Compound	Space group	Functional	Result
C₅H₅CuIN₃O	C2/c	r²SCAN+rVV10	elastic tensor component C44 6.7 GPa; elastic tensor component C55 7.8 GPa; elastic tensor component C66 2.0 GPa; elastic tensor component C15 -4.0 GPa; elastic tensor component C25 3.2 GPa; elastic tensor component C35 3.2 GPa
C₂Ti₂V	Cmcm	r2SCAN	bulk modulus B 238 GPa